According to HSE06-D3(BJ)//r²SCAN+rVV10, the reaction Hf(NMe2)4 → HfC8H24N4(H)* (in which the surface's O-H bond parts, with what it took from the surface in brackets; Hf(NMe2)4 = tetrakis(dimethylamido)hafnium) at a full inhibitor layer of imidazole (bound by imidazole + OH* → C3H3N2* + H2O; 3.3 per nm²), less one molecule per cell, on amorphous HfO2 with 6.7 OH per nm² (1.19 nm² cell) (remark: not checked against measurements; from a constrained structure, not a true saddle; one patch of a glass that a learned potential made) has an E_TS relative to the separated reactants of -1.63 eV.

According to transition-state theory on optB88-vdW//r²SCAN+rVV10, the reaction Ru(tmm)(CO)3 → Ru(tmm)(CO)2* + CO* (Ru(tmm)(CO)3 = tricarbonyl(trimethylenemethane)ruthenium) at a full inhibitor layer of diethyl disulfide (bound by Et2S2 → 2 C2H5S*; 2.8 per nm²), less one molecule per cell, on clean TiN(100) surface (in-plane cell area 1.78 nm², pressure of the gas 10 Pa) (remark: not checked against measurements; a higher saddle may lie on the way; no saddle was found; other bonds change too; the product can fall back, so it assumes a further step that takes 1 s; the products lie above the transition state; with estimated vibrations) has a log10 of the net rate per site in s⁻¹ at 150 °C, ignoring competing reactions of -20.4, a log10 of the net rate per site in s⁻¹ at 250 °C, ignoring competing reactions of -19.1 and a log10 of the net rate per site in s⁻¹ at 350 °C, ignoring competing reactions of -18.2.